When BaMo6Te6 in P-6 is calculated with HSE06 (remark: doubtful: the k-mesh, or the interpolation on it, may be too coarse), the calculated energy of the lowest unoccupied state relative to the highest occupied state is 0.061 eV.